Formula	Symmetry	Case	Theory	avg. E_bind per interstitial H atom [eV]	Volumetric swelling on hydrogen uptake [%]	Number of H atoms inserted per formula unit
AlFeHf	#38	element: H	DFT (r2SCAN)	0.30	2.9	0.5